Simulation summary

At the r2SCAN+rVV10 level, a vacuum-separated HfO2 (001) slab containing 3 cation planes and constructed from the tetragonal structure (space group P42/nmc) (indexed on a 3.6 × 3.6 × 5.2 Å cell, bare, held to its symmetry) (remark: not checked against measurements; keeps its phase only while its symmetry is held) shows a mean Bader charge of the cations in cation layer 1, counted inward from the surface and averaged over the two faces of 2.58 e and a mean Bader charge of the cations in cation layer 2, counted inward from the surface and averaged over the two faces of 2.64 e. At the r2SCAN+rVV10 level, an isolated slab with 6 metal-atom layers built from bulk ferroelectric Pca21 ZrO2 in the (001) orientation (polar axis c, 1×2 cell, with 1 × (OH⁻ added on the positive face and H⁺ added on the negative face) per 53 Å² cell) (remark: not checked against measurements) shows a mean cation q_Bader (cation layer 1 from the +P face) of 2.62 e, a mean cation q_Bader (cation layer 2 from the +P face) of 2.67 e, a mean cation q_Bader (cation layer 3 from the +P face) of 2.67 e, a mean cation q_Bader (cation layer 4 from the +P face) of 2.68 e, a mean cation q_Bader (cation layer 5 from the +P face) of 2.68 e and a mean cation q_Bader (cation layer 6 from the +P face) of 2.61 e.